Simulation summary

Task: estimate the r²SCAN result for Cr on Ti's site at the I2 stacking fault on (0001) in Ti (P63/mmc) (remark: this method missed its lab check; this method probably overstates the magnetism).
Answer: Δγ per 1% of sites (dilute random solution estimate) -9.7 mJ/m²

Task: estimate the DFT-LDA result for wurtzite-structure Al0.67Sc0.33N containing 4.17 at.% zinc and 4.17 at.% titanium relative to total cations (stress-free, one quasi-random Al28Sc16Ti2Zn2N48 cell, uniform polarization reversal through the layered hexagonal structure) (remark: not checked against measurements; probably an upper bound).
Answer: energy barrier for polarization reversal 27.3 meV per formula unit

Q: What does optB88-vdW on rev-vdW-DF2 geometries give for an ordered monolayer of the sulfonic acid C4H10O3S (R-SO3H → RSO3* + ½ H2, R = butyl) on pristine Cu(111) (3.64 molecules per nm², 1 per cell) (remark: not checked against measurements)?
A: The reaction energy per molecule relative to the uncoated surface and gas-phase molecules (negative = favorable) is -1.41 eV.

Task: estimate the rev-vdW-DF2 result for Al(CH3)3 on Al/Sc-terminated Al3Sc(111) with 10.3 preadsorbed Sc atoms per nm² (1.16 nm² cell) (remark: this method missed its lab check on clean surfaces; the surface itself rearranges; the program warned about an electronic state).
Answer: adsorption energy E_ads (negative = bound) -2.58 eV and change in adsorbate binding energy from the clean surface (positive = weakened, negative = strengthened) -1.50 eV

Task: estimate the ωB97M-V//ωB97X-D3(BJ) result for the gas-phase reaction Hf(CH3O)(MeCp)2(CH3) + B(OH)(OSiH3)2 → Hf(OB(OSiH3)2)(MeCp)2(CH3) + CH3OH (second reactant: a molecular model of boron's hydroxyl; surface modeled: silica) (remark: not checked against measurements).
Answer: ΔrH(298 K) -25.9 kJ/mol, molar Gibbs energy change on reaction at 100 °C and a pressure of 1 bar -14.3 kJ/mol, molar Gibbs energy change on reaction at 200 °C and a pressure of 1 bar -10.9 kJ/mol, molar Gibbs energy change on reaction at 300 °C and a pressure of 1 bar -7.4 kJ/mol and molar Gibbs energy change on reaction at 400 °C and a pressure of 1 bar -3.8 kJ/mol

Q: What does PBE0-D3(BJ)//ωB97X-D3(BJ) give for gaseous WO2F (name: fluorodioxotungsten) (remark: not checked against measurements)?
A: The IP_vert is 10.42 eV, the AIE is 9.80 eV, the vertical electron affinity EA_v is 2.29 eV, the EA_adiab is 2.42 eV and the first VDE of the corresponding monoanion is 2.56 eV.

Task: estimate the RPBE on r²SCAN geometries result for Ni migration by the vacancy mechanism in CoSi2 (Fm-3m) (on Co's site, paired with a vacancy of Co) (remark: the same calculation in r2SCAN missed its lab check; an upper bound).
Answer: activation energy of diffusion at a fixed vacancy concentration 2.41 eV

Q: What does r²SCAN+rVV10 give for a C atom (in C4H14N3Zr; bonded to 3 H and N; one of 4 alike) of the adsorbed product of the step N-Zr(NMe2)3* + NH3 → N-Zr(NH2)(NMe2)2* + HNMe2 (earlier: Zr(NMe2)4 binds at N-H and loses NMe2 as HNMe2) on β-Si3N4(0001) with 6.0 NH2 and 6.0 NH per nm² (coverage 0.67 per nm²) (remark: the product may have lower forms)?
A: The min. C-H bond distance is 1.09 Å, the length of the longest carbon–hydrogen bond is 1.10 Å, the C–N bond length is 1.45 Å and the height relative to the topmost heavy atom of the surface before adsorption is 2.8 Å.

Q: What does r²SCAN+rVV10 with HSE06 band edges give for the molybdenum interstitial (Mo_i) in trigonal tellurium (P3_121, No. 152) (remark: an unsure finite-size correction; a lower state may be missing; spin-orbit coupling matters here, and is left out; less sure for a partly filled d or f shell; a charge may not be stable; this method missed its lab check)?
A: The ε(3+/2+) − Ev is 0.07 eV, the Ec − ε(3+/2+) is 0.55 eV, the ε(2+/1+) − Ev is 0.27 eV, the Ec − ε(2+/1+) is 0.35 eV, the ε(1+/0) − Ev is 0.36 eV and the donor ionization energy (1+/0) is 0.25 eV.

Q: What does PBEsol + Boltzmann transport with a constant relaxation time give for AuBe5 (F-43m) (r2SCAN structure) (remark: the same calculation in r2SCAN missed its lab check on Hall coefficients for a constant mean free path)?
A: The low-field ordinary Hall constant at 295 K (positive if hole-like) is -1.12 ×10⁻¹⁰ m³/C.

Task: estimate the r²SCAN+rVV10 result for wurtzite AlN with Mg on 25% of the cation sites and Ta on 12.5% of the cation sites ((0001) film at -1% biaxial strain, one quasi-random Al30Mg12Ta6N48 cell, single domain) (remark: not checked against measurements).
Answer: stiffness coefficient C11 320 GPa, stiffness coefficient C12 140 GPa, stiffness coefficient C13 113 GPa, stiffness coefficient C33 260 GPa and stiffness coefficient C44 90 GPa

Task: estimate the HSE06 on r²SCAN geometries result for an O atom (bonded to 2 In, 1 Ga and 1 Zn; 3.25 Å from the defect) at an O vacancy holding two H (charge +2; as one H on metal and a hydroxyl; the missing O was bonded to 2 In and 1 Ga; nearest metals Ga at 1.8 Å, In at 2.1 Å, In at 3.0 Å, Ga at 3.7 Å and Ga at 3.7 Å) in InGaZnO4 (amorphous) (remark: such values missed their lab check; a learned potential made the glass).
Answer: NQCC C_Q for ¹⁷O -3.88 MHz

Task: estimate the HSE06+rVV10 on r²SCAN+rVV10 geometries result for one Ni atom on free-standing single-layer 1H-MoS2 with a lone substitutional Nb on one Mo position (remark: not checked against measurements; the path crosses beside the opening).
Answer: activation energy for penetration of the sheet from the site where it lands 3.92 eV

Task: estimate the r²SCAN on r²SCAN+rVV10 geometries result for Mg substituting for Zr at the 180° domain wall on (010) in ferroelectric orthorhombic (Pca2_1) ZrO2 (with the tetragonal pattern reversed and the polar layers in register, which is locally Pbca, charge -2, defect at (0, 0, 0) of the non-polar parent's cell, one defect per 54 Å² of wall) (remark: not checked against measurements; uncorrected for its images' field, which can attract the wall).
Answer: Eb to the domain wall (positive if attractive) 0.042 eV and absolute domain-to-domain energy difference of the defect 0.001 eV

Q: What does ωB97M-V//ωB97X-D3(BJ) give for the reaction Ru(C4H6)(CO)(g) + e⁻ → Ru(C4H6)⁻(g) + CO(g) (ligand: butadiene) (remark: not checked against measurements)?
A: The thermochemical threshold at 0 K is 1.82 eV.

Q: What does ωB97M-V//ωB97X-D3(BJ) give for the gas-phase dissociative electron attachment e⁻ + SnMe(OMe)3 → SnMe(OMe)2 + OCH3⁻ (remark: not checked against measurements)?
A: The thermochemical threshold at 0 K is 1.80 eV.

Task: estimate the B2GP-PLYP-D3(BJ)//ωB97X-D3(BJ) result for dissociative electron attachment to gas-phase SiOF2 yielding F⁻ and SiOF (remark: not checked against measurements).
Answer: thermochemical threshold at 0 K 2.77 eV

Q: What does r²SCAN give for an O atom (bonded to 4 In; 3.74 Å from the defect) at interstitial H (charge -1; as H on metal; nearest metals Ga at 1.7 Å, In at 1.7 Å, Ga at 2.6 Å, In at 2.9 Å and In at 3.4 Å) in amorphous In-Ga oxide (In:Ga = 3:1) (remark: such values missed their lab check; a learned potential made the glass; usually not the lowest form at this charge; includes a lasting rearrangement of the glass; the sign means little, as η is near 1)?
A: The NQCC C_Q for ¹⁷O is -1.51 MHz and the EFG tensor asymmetry is 1.

Task: estimate the ωB97M-V//r²SCAN+rVV10 result for the etch step *OH + *OH → *O + H2O(g) (H2O forming from OH and a neighbouring OH; once the site has reacted with 2 HBr) on bare m-HfO2(001) surface (1.06 nm² cell) (remark: not checked against measurements; the initial surface may have a lower form; the product is barely a minimum; the surface is metastable, as it has a lower form).
Answer: reaction energy to the adsorbed products, before desorption 1.48 eV

Q: What does B3LYP-D4/C-PCM give for the first intermediate in the aqueous cleavage of the Si-Si bond of Si(OSiH3)3-SiH3 (a cluster model of silicon under its native oxide) by OH⁻ (3 further explicit waters, etchant at 1 mol/L, associative path; at this point: adduct)?
A: The distance between the central Si and the leaving Si is 2.350 Å.

Q: What does HSE06 ΔSCF on r²SCAN geometries give for the O atom (of those within 4 Å) whose 1s level changes most at an O vacancy (charge +2) in amorphous In-Ga-Zn-O (In:Ga:Zn = 1:3:6) (remark: not checked against measurements; a learned potential made the glass; without the cell's charged background, about 0.2 eV higher per unit of positive charge; some sites aren't minima in HSE06; some sites include a lasting rearrangement of the glass)?
A: The average O 1s binding energy shift of 17 sites with respect to the O average in the defect-free film is 0.17 eV, the Eb(O 1s, lowest of 17 sites) − Eb(O 1s, defect-free film mean) is -0.92 eV, the O 1s core-level shift (CLS) from the mean O 1s BE of the defect-free film, maximum across 17 sites is 0.90 eV, the O 1s XPS binding energy shift from the oxygen average of the defect-free film, mean of the 3 sites coordinated to 2 Ga and 1 Zn is 0.25 eV, the O 1s XPS binding-energy shift from the element's average in the defect-free film (mean over the 3 sites with a bonding environment of 1 In, 1 Ga and 1 Zn) is 0.08 eV and the O 1s XPS binding-energy shift from the element's average in the defect-free film (mean over the 4 sites with a bonding environment of 1 In, 1 Ga and 2 Zn) is 0.42 eV.

Task: estimate the B2GP-PLYP-D3(BJ)//ωB97X-D3(BJ) result for the dissociative attachment reaction e⁻ + [InF3]2(g) → InF3⁻(g) + InF3(g) (remark: not checked against measurements).
Answer: thermochemical threshold at 0 K -0.35 eV

Q: What does ωB97X-D3(BJ) give for gaseous Ir(SiH3)(CO)⁺ (doublet, rearranged, cation of: carbonyl(silyl)iridium)?
A: The q_Hirshfeld(Ir) is 0.31 e and the Hirshfeld ρs(Ir) is 0.99.

Q: What does HSE06 on r²SCAN geometries give for an O atom (bonded to 4 In; 2.73 Å from the defect) at interstitial H (charge -1; as H on metal; nearest metals In at 1.9 Å, In at 2.3 Å, Zn at 2.6 Å, Zn at 2.9 Å and In at 3.2 Å) in amorphous In-Zn oxide (In:Zn = 5:1) (remark: such values missed their lab check; a learned potential made the glass; usually not the lowest form at this charge)?
A: The NQCC C_Q for ¹⁷O is -2.00 MHz.

Task: estimate the PBEsol at r²SCAN's lattice result for N on Si's site next to Sn on Si's site in diamond cubic Si (Fd-3m) (charge -1, Cs but nearly C3v symmetry).
Answer: mean N–Si distance over 3 neighbors of the defect N atom in a 64-site cell with one k-point 1.850 Å

Task: estimate the HSE result for an H interstitial near the Al2O3/Al0.25Ga0.75N(0001) interface (2.4 Å into the amorphous Al2O3 from interface 1, the Ga face, (0001), of Al0.25Ga0.75N against Al2O3, bonded to 1 O at charge +1, bonded to 3 Al at charge -1) (remark: one site in one model).
Answer: net spin polarization N↑ − N↓ in charge state 0 1 μ_B, IAO partial charge on H (charge state 0) 0.07 e and largest atomic Hirshfeld spin population, on H, charge state 0 0.39 μ_B

Task: estimate the HSE result for interstitial O near the interface of HfO2/SiO2 on Si(110) (0.7 Å into the amorphous SiO2 from interface 3, the second interface of SiO2 with HfO2, bonded to 1 Hf + 1 O at charge 0, bonded to 3 Hf at charge -2) (remark: one site in one model; a lower state of another sort isn't counted; the defect moves or rebonds away from this site; its depth differs with its charge; this method missed its lab check).
Answer: U_eff = E(q+1) + E(q−1) − 2E(q) at q = -1 -0.32 eV

Task: estimate the ωB97M-V without VV10//ωB97X-D3(BJ) result for gaseous YH(vinyl)2 (name: hydridodivinylyttrium).
Answer: permanent dipole moment (PDM) 1.73 D

Q: What does r²SCAN give for an O atom (bonded to 3 In and 1 Zn; 2.79 Å from the defect) at an O vacancy (charge +2; the missing O was bonded to 4 In; nearest metals In at 2.3 Å, In at 2.4 Å, In at 2.5 Å, In at 2.6 Å and In at 3.6 Å) in amorphous In-Ga-Zn-O (In:Ga:Zn = 3:1:1) (remark: not checked against measurements; a learned potential made the glass; without the cell's charged background, about 0.2 eV higher per unit of positive charge; with the core hole its sign may differ)?
A: The O 1s binding energy shift without final-state effects, relative to the O average in the defect-free film is 0.57 eV and the initial-state O 1s core-level binding energy shift relative to the same atom in the defect-free structure is 0.63 eV.

Task: estimate the r²SCAN with HSE06 band edges result for the titanium interstitial (Ti_i) in diamond (carbon) (in the growth that favours it most, with chemical potentials relative to the elements of -2.09 eV for Ti) (remark: a lower state may be missing; an unsure finite-size correction; not checked against measurements).
Answer: defect formation energy ΔHD,q (q = +2, EF = EV) 17.44 eV

Q: What does GGA-PBEsol give for the Ca-Hg-Pb compound CaHgPb (P6_3/mmc, No. 194) (r2SCAN structure)?
A: The ρ₀λ product along a (constant mean free path approximation) is 17.6 ×10⁻¹⁶ Ω m², the resistivity–mean free path product for transport along c, constant-λ approximation is 22.9 ×10⁻¹⁶ Ω m² and the ρλ (constant λ, from direction-averaged σ) is 19.1 ×10⁻¹⁶ Ω m².

Q: What does r²SCAN+rVV10 give for the removal of one surface atom as RuBr(g) on RuAl(110) surface carrying 12.0 adsorbed bromine atoms per nm², with no adsorbates beforehand (1.00 nm² cell) (remark: not checked against measurements; a rebuilt layer, which a real surface needn't reach; an upper bound; r2SCAN+rVV10's magnetism here may be an artefact)?
A: The lowest-energy removal cost among the sites examined, any ligands taken off the surface is 6.56 eV.